Simulation summary

one Cl2 molecule on suspended single-layer h-BN with a tetravacancy (one N plus its three neighbors) whose 6 edge atoms are substituted with O by transition-state theory on rev-vdW-DF2 on r²SCAN+rVV10 geometries (remark: not checked against measurements; rough, by a factor of ten or more; no tunnelling) -> log10 of the rate of crossing the barrier through the sheet in s⁻¹ (per opening, from the gas at 1 bar, 25 °C) -23.4, log10 of the rate of crossing the barrier through the sheet in s⁻¹ (per opening, from the gas at 1 bar, 400 °C) -7.8
one CH4 molecule on free-standing pristine hexagonal bilayer SiO2 by transition-state theory on r²SCAN+rVV10 (remark: not checked against measurements; rough, by a factor of ten or more; no tunnelling) -> log10 of the rate of crossing the barrier through the sheet in s⁻¹ (per opening, from the gas at 1 bar, 25 °C) -28.2, log10 of the prefactor for crossing the barrier through the sheet in s⁻¹ (per opening, from the gas at 1 bar, 25 °C) 2.7, log10 of the rate of crossing the barrier through the sheet in s⁻¹ (per opening, from the gas at 1 bar, 400 °C) -9.6, log10 of the prefactor for crossing the barrier through the sheet in s⁻¹ (per opening, from the gas at 1 bar, 400 °C) 4.1
one CH4 molecule on free-standing graphene with a six-atom hole (one ring) whose 6 rim atoms are replaced by O by transition-state theory on HSE06-D3(BJ) on r²SCAN+rVV10 geometries (remark: not checked against measurements; rough, by a factor of ten or more; no tunnelling) -> log10 of the rate of crossing the barrier through the sheet in s⁻¹ (per opening, from the gas at 1 bar, 25 °C) -8.3, log10 of the rate of crossing the barrier through the sheet in s⁻¹ (per opening, from the gas at 1 bar, 400 °C) -0.1
one Ar atom on free-standing graphene with a six-atom hole (one ring) whose 6 rim atoms each carry one H by transition-state theory on HSE06-D3(BJ) on r²SCAN+rVV10 geometries (remark: not checked against measurements; rough, by a factor of ten or more; no tunnelling) -> log10 of the rate of crossing the barrier through the sheet in s⁻¹ (per opening, from the gas at 1 bar, 25 °C) -33.3, log10 of the rate of crossing the barrier through the sheet in s⁻¹ (per opening, from the gas at 1 bar, 400 °C) -11.4
one Ne atom on free-standing monolayer h-BN with a six-atom hole (one ring) whose 6 rim atoms each carry one H by transition-state theory on HSE06-D3(BJ) on r²SCAN+rVV10 geometries (remark: not checked against measurements; rough, by a factor of ten or more; no tunnelling) -> log10 of the rate of crossing the barrier through the sheet in s⁻¹ (per opening, from the gas at 1 bar, 25 °C) -8.1, log10 of the rate of crossing the barrier through the sheet in s⁻¹ (per opening, from the gas at 1 bar, 400 °C) 0.0